{"compound": "HfZrSn2Se4Te4", "space_group": "C2/m", "method": "r²SCAN+D3(BJ)", "DOS within ~0.4 eV of E_F [states/eV per atom]": 0.165, "highest phonon frequency at q = 0 for the cell used in the calculation [cm⁻¹]": 244.6, "mixing enthalpy with respect to P3̄m1 HfSnSe₂Te₂ and P3̄m1 ZrSnSe₂Te₂ [meV atom⁻¹]": 0.159}
{"compound": "NbYb₆O₁₂", "space_group": "R3̄", "system": "on the lattice of Y6NbO12", "method": "r²SCAN", "remark": "doubtful: two programs disagree under PBEsol", "DOS within ~0.4 eV of E_F [states/eV per atom]": 2.500}
{"compound": "Sb₂GaP₃", "space_group": "R3", "system": "on the lattice of In2GaP3", "method": "r²SCAN", "DOS within ~0.4 eV of E_F [states/eV per atom]": 0.407}
{"compound": "Ga₂Zn₂Ca", "space_group": "Fmmm", "method": "HSE12", "DOS within ~0.4 eV of E_F [states/eV per atom]": 0.283}
{"compound": "Ag₄O₃", "space_group": "I4₁/amd", "method": "LDA", "DOS within ~0.4 eV of E_F [states/eV per atom]": 0.429}
{"compound": "TiNi2", "space_group": "Fd-3m", "method": "PBEsol", "DOS within ~0.4 eV of E_F [states/eV per atom]": 1.335, "highest phonon frequency at q = 0 for the cell used in the calculation [cm⁻¹]": 420.2}
{"compound": "CrTiN₂", "space_group": "P4/mmm", "method": "r²SCAN", "DOS within ~0.4 eV of E_F [states/eV per atom]": 0.302, "spin polarisation in the vicinity of the Fermi level [%]": -18.26}
{"compound": "In2Ga4AsP3BiSb", "space_group": "C2", "method": "optB88-vdW", "DOS within ~0.4 eV of E_F [states/eV per atom]": 0.097}